Simulation summary

With RPBE//r²SCAN+rVV10, we obtain for the reaction SnH4(g) → SnH3* + H* (dissociative adsorption) at two neighbouring atoms of a step's edge (bare Si and bare Si) on otherwise H-covered Si(001)-2×1 with unrebonded SB steps (4.73 nm² cell) (remark: r2SCAN+rVV10 missed its lab check on barriers; a barrierless path may exist; a spin crossing wasn't calculated; its electronic state is in doubt) an activation barrier from the adsorbed state of 0.05 eV, a saddle-point energy relative to the separated reactants of 0.25 eV, a reverse activation energy of 2.19 eV and an energetic span of the reaction path (largest rise from any state to a later one) of 0.25 eV.

Calculations on the reaction phenol → OPh* + H* (by O-H scission) on bare W(110) surface (1.13 nm² surface unit cell) with RPBE//r²SCAN+rVV10 (remark: r2SCAN+rVV10 missed its lab check on barriers) yield an E<sub>a</sub> from the adsorbed state of 0.30 eV and an E<sub>TS</sub> − E(separated reactants) of -0.58 eV.

Calculations on the reaction N-H* + AlMe3 → N-AlMe2* + CH4 (first ligand exchange) on β-Si<sub>3</sub>N<sub>4</sub>(0001) surface with 6.0 NH<sub>2</sub>/nm² and 6.0 NH/nm² (surface cell area 1.50 nm²) with r²SCAN+rVV10 (remark: this method missed its lab check on barriers) yield an activation barrier from the adsorbed state of 1.16 eV, a saddle-point energy relative to the separated reactants of -0.32 eV and an activation energy of the reverse reaction starting from the adsorbed products of 1.19 eV.

With ωB97M-V//r²SCAN+rVV10 with a CCSD(T) cluster correction, we obtain for the reaction H(g) + Cl* → HCl(g) (abstraction by a radical) at a surface Si atom on 4H-polytype SiC(11-20) otherwise covered by H (H bonded to a neighbouring C, A = 1.07 nm² per cell) (remark: r2SCAN+rVV10 missed its lab check on barriers) an activation barrier from the adsorbed state of 0.75 eV, a saddle-point energy relative to the separated reactants of 0.78 eV, an activation energy of the reverse reaction starting from the adsorbed products of 0.58 eV and an effective energy barrier including the desorption step (largest climb from any state to any later state) of 0.78 eV.

With r²SCAN+rVV10, we obtain for the etch step (*O)2SiF2 + PF3(g) → (*O)SiF3 + *OPF2 (PF3 breaking the Si-O back bond; once the site has reacted with 1 HF) on α-cristobalite SiO2(101) with 4.9 single silanols per nm² (1.63 nm² cell) (remark: this method missed its lab check on barriers) an energy barrier from the adsorbed reactants to the transition state of 1.90 eV, a relative TS energy (separated reactants = 0) of 1.59 eV, a reverse activation energy of 1.30 eV and an overall E<sub>a</sub> (max. rise from any state to a later state) of 1.90 eV.

Calculations on the reaction NH3 → NH2* + H* (dissociative adsorption) on 0.5 ML O/Mo(110) in the (2×1) phase with O in threefold hollows (surface cell area 1.12 nm²) with rev-vdW-DF2//r²SCAN+rVV10 (remark: r2SCAN+rVV10 missed its lab check on barriers) yield an activation barrier from the adsorbed state of 0.99 eV, a saddle-point energy relative to the separated reactants of -0.10 eV and a reverse activation energy of 0.61 eV.

With HSE06-D3(BJ)//r²SCAN+rVV10, we obtain for the ligand transfer F* + SiCl4 → Cl* + SiFCl3, which hands Cl to a top Hf atom (originally bonded to 5 F and 3 O) on fluorinated monoclinic HfO2(-111), with 18.3 F per nm² (1.31 nm² cell) (remark: r2SCAN+rVV10 missed its lab check on barriers; the starting site has a lower form; the surface is metastable, as it has a lower form) an intrinsic activation energy (relative to the adsorbed reactant) of 1.17 eV, a transition-state energy vs. reactants at infinite separation of 0.59 eV and an E<sub>a</sub>,rev (from the adsorbed products) of 0.85 eV.

Calculations on the reaction Ru(C6H6)(chd) → Ru(C6H6)* + chd (with further changes of bonds; Ru(C6H6)(chd) = (benzene)(1,3-cyclohexadiene)ruthenium) on amorphous Al2O3 with 7.2 OH per nm² (1.11 nm² cell) with HSE06-D3(BJ)//r²SCAN+rVV10 (remark: r2SCAN+rVV10 missed its lab check on barriers; a lower path may exist; crowded by its periodic images; includes a surface proton's move; one patch of a glass that a learned potential made; other bonds change too; the slab has a lower form) yield an E<sub>a</sub> from the adsorbed state of 2.40 eV.

Calculations on the reaction Ru(chd)(CO)3 → RuC9H8O3* (in which its C bonds to the surface's N; Ru(chd)(CO)3 = tricarbonyl(1,3-cyclohexadiene)ruthenium) on clean (100)-oriented TiN surface (1.16 nm² surface unit cell) with r²SCAN+rVV10 (remark: this method missed its lab check on barriers; a structure isn't fully relaxed) yield an E<sub>a</sub> from the adsorbed state of 0.96 eV and an E<sub>TS</sub> − E(separated reactants) of -0.65 eV.

With rev-vdW-DF2//r²SCAN+rVV10, we obtain for the reaction SiHCl* → Si* + HCl(g) (elimination from an adsorbed fragment; the group's Cl leaves with one of its own H atoms) bridging the two atoms of one dimer (Ge and Ge) on Ge-terminated Si(001)-(2×1), clean apart from the reaction site, with Ge as the top atomic layer (surface cell area 2.36 nm²) (remark: not checked against measurements) an activation barrier of 2.05 eV, a reverse barrier height with respect to an intermediate of 0.60 eV and an effective energy barrier including the desorption step (largest climb from any state to any later state) of 2.05 eV.

Calculations on the reaction Cl* + H* → HCl(g) (recombinative desorption) at neighbouring atoms of two dimers in one row (Si-Cl and Si-H) on otherwise clean (2×1)-Si(001) with a lone As atom right below the active site (surface cell area 2.36 nm²) with r²SCAN+rVV10 (remark: this method missed its lab check on barriers; no saddle was found) yield an activation barrier of 2.92 eV.

Calculations on the etch step CHF3(g) → CHF (on 1 O) + 2 F (each on 1 Ir) (CHF3 breaking its C-F bond) on IrO<sub>2</sub>(110) at zero adsorbate coverage (surface unit cell of 1.20 nm²) with RPBE//r²SCAN+rVV10 (remark: not checked against measurements; a lower path may exist; a structure isn't fully relaxed) yield an intrinsic activation energy (relative to the adsorbed reactant) of 1.05 eV, a transition-state energy vs. reactants at infinite separation of 1.25 eV and an effective barrier, defined as the largest rise from any state to a later state of 1.25 eV.

Calculations on the reaction O-AlMe2* + H2O → O-AlMe(OH)* + CH4 (co-reactant's ligand exchange; following O-H* + AlMe3 → O-AlMe2* + CH4; the grafted Al is bonded to one O and one OH of the surface) on amorphous InGaZnO<sub>4</sub> surface with an OH density of 6.9 nm⁻² (surface cell area 1.16 nm²) with ωB97M-V//r²SCAN+rVV10 (remark: r2SCAN+rVV10 missed its lab check on barriers; one patch of a glass that a learned potential made; other bonds change too; the barrier may be largely the molecule's release from another site) yield an activation barrier from the adsorbed state of 0.97 eV, a saddle-point energy relative to the separated reactants of 0.17 eV and an activation energy of the reverse reaction starting from the adsorbed products of 1.07 eV.

Calculations on the etch step CH3Cl(g) → CH3 (on 1 N) + Cl (on 1 Ga) (CH3Cl breaking its C-Cl bond) on uncovered GaN (10-10) crystal face (0.99 nm² supercell) with r²SCAN+rVV10 (remark: not checked against measurements) yield an energy barrier from the adsorbed reactants to the transition state of 1.37 eV, a relative TS energy (separated reactants = 0) of 0.53 eV and a reverse activation energy of 3.05 eV.

Calculations on the reaction TiBr4 → TiBr3* + Br* on bare Ru(0001) surface (1.01 nm² surface unit cell) with RPBE//r²SCAN+rVV10 (remark: r2SCAN+rVV10 missed its lab check on barriers; a higher saddle may lie on the way; other bonds change too; the adsorbed molecule has a nearly broken bond) yield an E<sub>a</sub> from the adsorbed state of 0.01 eV.

Calculations on the reaction Cl* + SiMe3* → SiMe3Cl (ligand's removal by a reducing agent's fragment; following SiMe3Cl → SiMe3* + Cl*; the grafted Si is bonded to three Cu of the surface) on bare Cu(111) surface (surface cell area 0.88 nm²) with r²SCAN+rVV10 (remark: not checked against measurements) yield an activation barrier of 1.44 eV and an activation energy of the reverse reaction starting from the adsorbed products of 0.97 eV.